Simulation summary

Crystal & Space group & Case & Theory & Work function Φ [eV] \\
\hline
Zr$_{10}$Ga$_{6}$N & P-31m, No. 162 & (10-10)-oriented surface, top layer 2 Ga, then 2 Zr & DFT-r2SCAN & 4.59 \\
HfCuGa & P6$_{3}$/mmc, No. 194 & (0001)-oriented surface, top layer Hf, then CuGa & DFT-r2SCAN & 2.99 \\
Ta$_{2}$Si & I4/mcm, No. 140 & (100)-oriented surface, top layer a half-occupied layer of Ta, then Si & DFT-r2SCAN & 4.01 \\
NbMnGe & P-62m, No. 189 & (11-21)-oriented surface, top layer MnGe, then Nb & DFT-r2SCAN & 4.36 \\
Hf2Zn & I4/mmm & (101) surface, ending in Zn over Hf & DFT-r2SCAN & 4.14 \\
MgBeSi$_{2}$P$_{4}$ & I-4, No. 82 & (101)-oriented surface, top layer P, then Be & DFT-r2SCAN & 5.64 \\
Ti$_{8}$ON$_{7}$ & Fm-3m, No. 225 & (311)-oriented surface, top layer Ti, then 3 Ti & DFT-r2SCAN & 3.44 \\
La$_{2}$MnIr$_{3}$ & R-3m, No. 166 & (10-11)-oriented surface, top layer La, then MnIr$_{2}$ & DFT-r2SCAN & 2.01 \\